Calculated properties

Task: estimate the vdW-DF3-opt2 result for BiIrS (Pca21).
Answer: computed band gap 0.58 eV